r2SCAN on HSE06 geometries predicts that Ag on Mg's site in MgO (Fm-3m) (charge 0, spin 1/2, about D4h symmetry, nucleus: Mg with 6 O at 2.08 to 2.10 Å, 4.22 Å from the atom with the most spin, mean of 2 alike) (remark: the isotropic part lacks core polarization) has an isotropic part of the ²⁵Mg hyperfine tensor of -2.61 MHz and an axial component b of the ²⁵Mg hyperfine tensor (A∥ = A_iso + 2b) of -0.52 MHz.